{"compound": "intermediate in the gas-phase ligand metathesis Ta(CH₃)Cl₄ + Al(CH₃)₃ → Ta(CH₃)₂Cl₃ + Al(CH₃)₂Cl", "system": "2S+1 = 1, both reactant-side and product-side bonds present", "method": "ωB97X-D3(BJ)", "distance between the Ta and Cl atoms whose bond is broken in the reaction [Å]": 2.63, "Mayer bond order of the Ta–Cl bond broken in the reaction": 0.47, "distance between the Al and C atoms whose bond is broken in the reaction [Å]": 2.17, "Mayer bond order of the Al–C bond broken in the reaction": 0.47, "Ta–C distance (bond formed in the reaction) [Å]": 2.32, "Ta-C Mayer bond order (bond formed by the reaction)": 0.73}